IrPt2B2 [C2/m] | r2SCAN meta-GGA | ħω_p 4.63 eV | root-mean-square Fermi velocity 5.98 ×10⁵ m/s | resistivity–mean free path product (ρλ) 14.2 ×10⁻¹⁶ Ω m² | smallest principal plasma frequency 3.81 eV | maximum plasma frequency 5.08 eV | resistivity–mean free path product along the best axis 12.1 ×10⁻¹⁶ Ω m²
PSc3Te2 [C2/m] | r2SCAN meta-GGA | ħω_p 2.93 eV | root-mean-square Fermi velocity 3.62 ×10⁵ m/s | resistivity–mean free path product (ρλ) 21.6 ×10⁻¹⁶ Ω m² | smallest principal plasma frequency 2.07 eV | maximum plasma frequency 3.35 eV | resistivity–mean free path product along the best axis 16.7 ×10⁻¹⁶ Ω m²
VAs (vanadium arsenide) [Cmcm] | r2SCAN meta-GGA | ħω_p 2.14 eV | root-mean-square Fermi velocity 3.08 ×10⁵ m/s | resistivity–mean free path product (ρλ) 35.5 ×10⁻¹⁶ Ω m² | smallest principal plasma frequency 1.75 eV | maximum plasma frequency 2.64 eV | resistivity–mean free path product along the best axis 24.7 ×10⁻¹⁶ Ω m²
GaMgSnY [Pmmm] | r2SCAN meta-GGA | ħω_p 5.89 eV | root-mean-square Fermi velocity 9.02 ×10⁵ m/s | resistivity–mean free path product (ρλ) 13.3 ×10⁻¹⁶ Ω m² | smallest principal plasma frequency 5.74 eV | maximum plasma frequency 6.14 eV | resistivity–mean free path product along the best axis 12.1 ×10⁻¹⁶ Ω m²